DFT-LDA run on Ca3SiN (Pm-3m) finished: density of electronic states g(E) within roughly 0.4 eV on either side of the Fermi level = 0.704 states/eV per atom, arithmetic mean of the Voigt and Reuss shear moduli = 44.92 GPa, Young's modulus (Voigt–Reuss–Hill average) = 110.5 GPa, c11 = 126.2 GPa, c12 = 38.92 GPa, c44 = 45.82 GPa
GGA-PBE run on PtAg (P-6m2), Ni replacing Pt (NiPt), 12.5% Ni doping finished: density of electronic states g(E) within roughly 0.4 eV on either side of the Fermi level = 0.579 states/eV per atom
GGA-PBEsol run on Nb5Se4 (I4/m), neutral Nb vacancy (12-fold site), 27-atom cell finished: density of electronic states g(E) within roughly 0.4 eV on either side of the Fermi level = 0.590 states/eV per atom
GGA-PBE run on ordered PbZrSe2.5S0.5 (Pm) (remark: doubtful: the average over energy may be far from the value at the Fermi level itself, and can even change the other way) finished: density of electronic states g(E) within roughly 0.4 eV on either side of the Fermi level = 0.254 states/eV per atom
DFT-LDA run on HfV2H4 (I41/a) finished: density of electronic states g(E) within roughly 0.4 eV on either side of the Fermi level = 0.495 states/eV per atom
PBE+D3(BJ) run on NbWS4 (P-6m2) finished: density of electronic states g(E) within roughly 0.4 eV on either side of the Fermi level = 0.361 states/eV per atom
DFT-LDA run on ZnGePAs (R3m), neutral Zn interstitial, 28-atom cell finished: density of electronic states g(E) within roughly 0.4 eV on either side of the Fermi level = 0.234 states/eV per atom
GGA-PBE run on Nb4AlC3 MAX phase, Zn replacing Al (ZnAl), 16.7% Zn doping finished: density of electronic states g(E) within roughly 0.4 eV on either side of the Fermi level = 0.263 states/eV per atom
SCAN run on Sn2Si4C3Ge3 (P3m1), neutral Sn-site vacancy (VSn) (4-fold site), supercell of 36 atoms finished: density of electronic states g(E) within roughly 0.4 eV on either side of the Fermi level = 0.223 states/eV per atom
DFT-LDA run on ZrMoSe4 (P-6m2), neutral Zr-on-Mo antisite defect (ZrMo), supercell of 24 atoms finished: density of electronic states g(E) within roughly 0.4 eV on either side of the Fermi level = 0.488 states/eV per atom
GFN1-xTB (tight binding) run on SnSi4C3Ge2 (Cm), neutral C-on-Ge antisite (3-fold site), 30-atom cell finished: density of electronic states g(E) within roughly 0.4 eV on either side of the Fermi level = 0.148 states/eV per atom
GGA-PBE run on La2AgCuSb4 (P-4m2) (remark: doubtful) finished: density of electronic states g(E) within roughly 0.4 eV on either side of the Fermi level = 0.312 states/eV per atom
WC run on C1b MnPtSb, Zn replacing Pt (ZnPt), 25% Zn doping finished: density of electronic states g(E) within roughly 0.4 eV on either side of the Fermi level = 0.288 states/eV per atom, DOS spin polarization near EF = 23.83 %, total spin moment per cell = 17.95 μ_B, maximum atom-resolved spin moment = 4.288 μ_B
r²SCAN run on TaMoSe3Te (P3m1) (remark: doubtful) finished: density of electronic states g(E) within roughly 0.4 eV on either side of the Fermi level = 0.405 states/eV per atom
GGA-PBEsol run on VCrTe3 (R-3) finished: density of electronic states g(E) within roughly 0.4 eV on either side of the Fermi level = 0.748 states/eV per atom, DOS spin polarization near EF = 75.79 %, maximum atom-resolved spin moment = 3.139 μ_B
GGA-PBEsol run on TiNbCN (P-6m2), neutral N vacancy (next to 1 Nb and 4 Ti), 36-atom cell finished: density of electronic states g(E) within roughly 0.4 eV on either side of the Fermi level = 0.467 states/eV per atom